- Ba₃NbO₆ (P1), (0 1 1)-oriented surface: DFT (r2SCAN) γ_surf 0.55 J/m²
- CaFe₁₄Mn₂O₂₄ (C2/m): r²SCAN+U mass density 4.70 g/cm³, E_compound − E_competing phases 54 meV atom⁻¹
- Fe₂MnPd (P4/mmm): DFT (r2SCAN) net magnetic moment μ 1.86 μB per atom
- Ga₂Ge₃RuTi₃ (P2₁): DFT (r2SCAN) mass density 6.68 g/cm³, E_compound − E_competing phases 118 meV atom⁻¹, E_coh 4.66 eV atom⁻¹, density of states at the Fermi level 0.39 per eV per atom
- CaMg3Cd2Bi4 (P2/m): r²SCAN+rVV10 E_compound − E_competing phases 28 meV atom⁻¹, density of states at the Fermi level 0.08 per eV per atom
- CuIn₂N₅Si₂ (Pbcm): DFT (r2SCAN) E_f -0.55 eV atom⁻¹
- BiLaO₄Zn (P2₁), spin-paired calculation: r²SCAN+rVV10 mass density 7.10 g/cm³, E_coh 4.98 eV atom⁻¹
- Fe₂O₇Ti₂ (C2/m): r²SCAN+U site magnetic moment (max.) 3.88 μB, spontaneous magnetization 0.00 T, magnetic energy difference ΔE = E_other − EFM (lowest-energy other order) -126 meV per magnetic atom
- GeLaP₂ (P1): r²SCAN+rVV10 E_f -0.80 eV atom⁻¹
- Ba2TiSiO6 (R-3m): DFT (r2SCAN) mean atomic volume 12.4 A^3/atom
- Ag₂AlGe₃Sn₃ (P3̄m1): DFT (r2SCAN) net magnetic moment μ 0.00 μB per atom
- Ga₃N₂ (P4̄m2): DFT (r2SCAN) mean atomic volume 13.0 A^3/atom